Simulation summary

When SrMnSb₂ in P4/nmm, tetragonal is calculated with r²SCAN, the crystal density is 5.63 g/cm³, the energy above the convex hull of competing phases is -32 meV/atom, the E_coh is 3.29 eV atom⁻¹ and the density of states at the Fermi level is 0.16 per eV per atom.

When SrCuSb₂ in P4/nmm, tetragonal is calculated with r²SCAN, the crystal density is 6.20 g/cm³, the energy above the convex hull of competing phases is 32 meV/atom, the E_coh is 3.29 eV atom⁻¹ and the density of states at the Fermi level is 0.44 per eV per atom.

When RaBaFeWO₆ in I4̄m2, tetragonal is calculated with r2SCAN+U, the crystal density is 8.32 g/cm³ and the energy above the convex hull of competing phases is 2 meV/atom.

We ran PBE on CaCo₅ in P6/mmm, hexagonal and found that its crystal density is 6.63 g/cm³, its energy above the convex hull of competing phases is 86 meV/atom, its E_coh is 4.42 eV atom⁻¹ and its density of states at the Fermi level is 1.57 per eV per atom.

When Fe3(HPO4)2(OH)5·H2O in P1 is calculated with r2SCAN+rVV10, the crystal density is 2.99 g/cm³, the energy above the convex hull of competing phases is 41 meV/atom and the E_coh is 4.52 eV atom⁻¹.

We ran r²SCAN on CsCuTiSe₃ in Cmcm, orthorhombic and found that its crystal density is 5.24 g/cm³, its E_coh is 3.95 eV atom⁻¹ and its density of states at the Fermi level is 0.119 per eV per atom.

When Ca₃ScPd₁₂Ge₂ in P2₁/m, monoclinic is calculated with r²SCAN, the crystal density is 8.36 g/cm³, the energy above the convex hull of competing phases is 19 meV/atom and the density of states at the Fermi level is 0.26 per eV per atom.

We ran r²SCAN on CeFe₄Ni₈ in I4/mmm, tetragonal and found that its crystal density is 8.64 g/cm³, its E_coh is 4.77 eV atom⁻¹ and its density of states at the Fermi level is 0.781 per eV per atom.

When YCo2S in P4mm (no spin) is calculated with r²SCAN, the crystal density is 6.54 g/cm³, the E_coh is 4.68 eV atom⁻¹ and the density of states at the Fermi level is 0.419 per eV per atom.

When KMnCl4 in P-1 is calculated with r2SCAN+U+rVV10, the crystal density is 2.55 g/cm³ and the energy above the convex hull of competing phases is 36 meV/atom.

We ran r2SCAN+U+rVV10 on Cs₂MnI₄ in I4̄2m, tetragonal and found that its crystal density is 4.25 g/cm³ and its energy above the convex hull of competing phases is 50 meV/atom.

When K2NiPdF6 in I4/m is calculated with PBE, the crystal density is 4.04 g/cm³, the energy above the convex hull of competing phases is 31 meV/atom and the E_coh is 3.74 eV atom⁻¹.

We ran r2SCAN+rVV10 on TlCdI₃ in Cmcm, orthorhombic and found that its crystal density is 6.43 g/cm³, its energy above the convex hull of competing phases is 12 meV/atom and its E_coh is 2.32 eV atom⁻¹.

When BeV₂O₄ in P2₁/c, monoclinic is calculated with r2SCAN+U, the crystal density is 4.40 g/cm³ and the energy above the convex hull of competing phases is 5 meV/atom.

When CoU₂O₆ in C2/c, monoclinic is calculated with r2SCAN+U, the crystal density is 9.12 g/cm³.

When Ga2AlS3Cl3 in Pmn21 is calculated with PBE, the crystal density is 2.41 g/cm³, the energy above the convex hull of competing phases is 21 meV/atom and the E_coh is 3.51 eV atom⁻¹.

When HfVAl in Cm is calculated with r²SCAN, the crystal density is 8.26 g/cm³, the E_coh is 5.18 eV atom⁻¹ and the density of states at the Fermi level is 0.686 per eV per atom.

When FeCrF₆ in R3̄, rhombohedral is calculated with r2SCAN+rVV10, the crystal density is 3.99 g/cm³, the energy above the convex hull of competing phases is 1 meV/atom and the E_coh is 4.63 eV atom⁻¹.

We ran r²SCAN on CrB-type VB and found that its crystal density is 5.72 g/cm³, its E_coh is 6.35 eV atom⁻¹ and its density of states at the Fermi level is 0.28 per eV per atom. Experimentally, VB (Cmcm) has a density of 5.62 g/cm³ (X-ray density).

We ran r²SCAN on KLiSO4 in P63 and found that its crystal density is 2.40 g/cm³, its energy above the convex hull of competing phases is -7 meV/atom and its E_coh is 4.44 eV atom⁻¹. When it is measured, the density is 2.393 g/cm³ (293 K).

When Rb₃LuCl₆ in P2₁/c, monoclinic is calculated with PBE, the crystal density is 3.05 g/cm³, the energy above the convex hull of competing phases is -21 meV/atom and the E_coh is 3.67 eV atom⁻¹.

When AgAlF5 in C2/c is calculated with r²SCAN, the crystal density is 4.24 g/cm³, the energy above the convex hull of competing phases is 61 meV/atom and the E_coh is 4.27 eV atom⁻¹.

When NaLuTe2 in R-3m is calculated with r2SCAN+rVV10, the crystal density is 6.25 g/cm³, the energy above the convex hull of competing phases is -109 meV/atom and the E_coh is 4.16 eV atom⁻¹.

We ran r2SCAN+rVV10 on Hg₃IBr₅ in Cc, monoclinic and found that its crystal density is 6.38 g/cm³, its energy above the convex hull of competing phases is 8 meV/atom and its E_coh is 1.73 eV atom⁻¹.